First-principles data

Within PBEsol, the barium zirconium titanium selenide Ba₂ZrTiSe₆ [#164] is found to have a V/N of 26.1 Å^3/atom.

SbScSeTe₂ [#8] was studied in PET-OMat-S (machine-learned potential), where its V/N equals 30.4 Å^3/atom.

S₇SeSn₃Ti [#156] (-3% uniaxial deformation along [112̄0]) was studied in rev-vdW-DF2, where its V/N equals 22.2 Å^3/atom.

Within PET-OMAD-S (machine-learned potential), the gallium aluminum nitride GaAl₂N₃ [#156] is found to have a V/N of 10.8 Å^3/atom.

As₄Ba₈H₂O [#139] was studied in r2SCAN, where its V/N equals 31.0 Å^3/atom.

the barium tantalum oxide BaTaO₃ [#221] ((001) biaxial strain, ε = -2%) was studied in PET-OMat-S (machine-learned potential), where its V/N equals 13.7 Å^3/atom.

the hafnium tin sulfide HfSnS₄ [#65] (at 1 GPa) was studied in MACE-MPA-0 (machine-learned potential), where its V/N equals 22.7 Å^3/atom.

Within PET-OMAD-S (machine-learned potential), Hf₂Rh intermetallic [#140] is found to have a V/N of 18.8 Å^3/atom.